Within r2SCAN+rVV10, from the optical spectrum, orthorhombic C1 Lu2 O2 Pt1 [Immm, no. 71] is found to have a plasma energy of the free electrons of 4.79 eV.

tetragonal Ba1 P2 Pd2 [P4/mmm, no. 123] was studied in r2SCAN+rVV10, from the optical spectrum, where its plasma energy of the free electrons equals 4.49 eV.

Within PBE, from the optical spectrum, cubic In1 Na2 Pt1 [F-43m, no. 216] (wavelength: 633, thickness: 10) is found to have a plasma energy of the free electrons of 5.59 eV.

Within r2SCAN, from the optical spectrum, orthorhombic Au1 Na2 [Cmcm, no. 63] is found to have a plasma energy of the free electrons of 3.83 eV.

Within r2SCAN, from the optical spectrum, hexagonal Al3 Cu1 Lu3 Pd2 [P-62m, no. 189] is found to have a plasma energy of the free electrons of 4.40 eV.

hexagonal Ge4 Lu1 Rh6 [P-6m2, no. 187] was studied in r2SCAN, from the optical spectrum, where its plasma energy of the free electrons equals 3.18 eV.

Within PBE, from the optical spectrum, Zr2InC MAX phase (wavelength: 500, thickness: 10) is found to have a plasma energy of the free electrons of 3.66 eV.

Within PBE, from the optical spectrum, cubic Ca1 In3 Pd4 [Im-3m, no. 229] (wavelength: 633, thickness: 10) is found to have a plasma energy of the free electrons of 6.64 eV.